DFT results

r²SCAN+rVV10 gives Sc2TeSe2 (Immm) a heat of formation of -1.8 eV/atom. r2SCAN meta-GGA gives Sc2W3Al2Si2 (Pnma) a magnetization M of 0.0 μB per atom. r²SCAN with spin-orbit coupling gives ZnBeTe2 (P-4m2) a r²SCAN valence-band split-off gap Δso of 0.886 eV, a VBM spin splitting (r2SCAN) of 0.000 meV, a linear-in-k spin-splitting parameter of the valence band edge from r²SCAN of 0.03 eV Å, a Rashba contribution to the spin texture at the valence band edge (r2SCAN) of 0.00 % and a CB-edge spin splitting Δc from r2SCAN of 0.000 meV. r²SCAN+rVV10 predicts that In15IrSe16S8 (Cm) has a shear modulus μ of 8 GPa and a Young's modulus E of 21 GPa. r2SCAN meta-GGA gives a thortveitite-type scandium pyrogermanate(110) slab a VBM depth below vacuum (semi-local functional) of 8.00 eV and an EA (semi-local DFT) of 2.93 eV. r2SCAN meta-GGA gives the B interstitial in Fe4AlSi3 (P4/mmm) a binding energy of an extra boron atom to the host lattice of -2.79 eV, a relaxation volume Ω_rel of an interstitial boron atom of 10.5 Å³ and a M_tot(host cell + one B atom) − M_tot(host cell) of 0.00 μB. HSE06 hybrid DFT predicts that ZnGaAsS (R3m) has a computed energy gap of 1.9 eV. r2SCAN meta-GGA predicts that Y2NiAl4Ge2 (I4/mmm) has a mass per unit volume of 4.93 g/cm3, a decomposition energy ΔEd (compound minus competing phases) of -17 meV/atom, a cohesive energy of the solid of 4.58 eV/atom and a density of states at the Fermi level of 0.33 per eV per atom.